{"compound": "CrRuCuIn", "space_group": "P4mm", "system": "(110) surface, 9.1 Å film", "method": "DFT (PBEsol)", "remark": "not the ground state; doubtful: the cells may differ in a second way, such as a distortion that only some of them made, so their differences needn't come from the stated change", "near-Fermi-level density of states (DOS, window half-width ≈ 0.2 eV) [states/eV per atom]": 0.892, "spin polarisation near the Fermi level [%]": -9.08, "maximum site-projected spin moment [μB]": 2.601}
{"compound": "Fe2O3", "space_group": "R-3c, no. 167", "system": "(0001) surface, 6.6 Å slab", "method": "WC", "near-Fermi-level density of states (DOS, window half-width ≈ 0.2 eV) [states/eV per atom]": 0.723, "spin polarisation near the Fermi level [%]": -98.79, "maximum site-projected spin moment [μB]": 3.553}
{"compound": "Ge2N2O", "space_group": "Cmc21", "system": "H substituting for O, 16.7% H", "method": "DFT (PBEsol)", "net spin magnetisation per cell [μB]": 0.989, "maximum site-projected spin moment [μB]": 0.203}
{"compound": "NaLiNb2O6", "space_group": "R3, no. 146", "system": "neutral Nb_{i} defect, 40-atom host supercell", "method": "AM05", "calculated width of the largest electronic gap close to E_F [eV]": 2.110, "calculated gap between the highest occupied and lowest unoccupied levels [eV]": 0.000}
{"compound": "ordered Ga0.75Al0.25Sb", "space_group": "Cm, no. 8", "system": "neutral Al_{Ga} defect (site 4 of 4), 32-atom simulation cell, with respect to the elemental phases", "method": "DFT (PBEsol)", "ΔE_f [eV]": 0.0}
{"compound": "TiTaC2", "space_group": "R-3m, no. 166", "system": "vanadium at the Ta position, site fraction 1/8", "method": "DFT (PBE)", "near-Fermi-level density of states (DOS, window half-width ≈ 0.4 eV) [states/eV per atom]": 0.310}
{"compound": "CoAuIn2Al2", "space_group": "R-3m, no. 166", "system": "(11-20) surface, 4.2 Å slab", "method": "PET-OMat-S (machine-learned potential)", "surface energy [J m-2]": 0.9}
{"compound": "ordered GaP0.6As0.4", "space_group": "R3m, no. 160", "method": "PET-OMAD-S+D3(BJ) (machine-learned potential)", "volume [Å3/atom]": 20}